Computed values

compound & space group & method & remark & result \\
\hline
SrO2 & Pnma & r2SCAN meta-GGA & elastically unstable & elastic constant (C11) 106 GPa; elastic constant (C12) 48.7 GPa; elastic constant (C13) 52.4 GPa; elastic constant (C22) 216 GPa; elastic constant (C23) 26.9 GPa; elastic constant (C33) 97.3 GPa \\
monoclinic Co(NH$_3$)$_6$(SeCN)Cl$_2$ & C2/m, #12 & r2SCAN+rVV10 & - & mean Bader charge (Co) 1.31 e; mean Bader charge (C) 0.71 e; mean Bader charge (N) -1.16 e; mean Bader charge (H) 0.43 e; mean Bader charge (Se) -0.11 e; mean Bader charge (Cl) -0.78 e \\
orthorhombic Co$_2$ScSi$_4$ & Pnma, #62 & r2SCAN meta-GGA & - & interband ε2 (3 eV) 17; interband ε2 (5 eV) 12 \\
tetragonal GaCa$_4$P & P4/mmm, #123 & r2SCAN meta-GGA & - & nearest neighbours (Ca–Ga) 3.07 Å; nearest neighbours (Ca–P) 3.08 Å \\
triclinic Al$_2$ZnCu$_8$ & P-1, #2 & r2SCAN meta-GGA & - & electrons per atom (filled shells, Cu 3d) 9.8; band centre from the Fermi level (filled shells, Cu 3d) -3.43 eV; electrons per atom (filled shells, Zn 3d) 10; band centre from the Fermi level (filled shells, Zn 3d) -7.85 eV; electrons per atom (filled shells, Al 3p) 2.9; band centre from the Fermi level (filled shells, Al 3p) -4.10 eV \\
monoclinic V$_2$ZrO$_6$ & Cm, #8 & r2SCAN+U & - & distance to the next valence band of its spin 0.30 eV \\
triclinic C$_9$H$_7$NaO$_7$ & P-1, #2 & r2SCAN+rVV10 & - & elastic constant (C45) -4.8 GPa; elastic constant (C46) -1.4 GPa; elastic constant (C56) 4.6 GPa \\
rhombohedral NpLi$_6$RbO$_6$ & R-3m, #166 & HSE06 hybrid DFT & - & calculated band gap 3.17 eV \\